According to DFT-HSE06, the (11-20) surface of AuInBi (P63mc) (4.5 Å film) has a vacuum work function of 4.2 eV.
According to DFT (LDA), the VNiGe (010) surface (#11) (12.1 Å thick) has a vacuum work function of 4.8 eV.
At the DFT (LDA) level, an isolated sheet of ordered ZrSe$_{0.5}$Te$_{1.5}$ (#6) (2 layers thick) (remark: doubtful) shows a vacuum work function of 5.2 eV.
At the rSCAN level, the ordered Sn$_{0.5}$Ge$_{0.5}$ (001) surface (#51) (slab thickness 18.5 Å, H-passivated) shows a vacuum work function of 4.6 eV.
At the HISS level, the Nb$_2$Co$_2$In (101) surface (#127) (4.2 Å thick) shows a vacuum work function of 3.6 eV.
According to optB88-vdW, the (10-10) surface of AgMnSe2 (P-3m1) (13.0 Å film) has a vacuum work function of 5.4 eV.
At the DFT-HSE06 level, the ordered Hf$_{0.5}$Ti$_{0.5}$Pd$_2$Al (11$\bar{2}$0) surface (#187) (6.3 Å thick) shows a vacuum work function of 4.4 eV.
According to DFT-PBEsol, the (11-20) surface of W4Mo3 (R3m) (6.7 Å film) has a vacuum work function of 4.9 eV.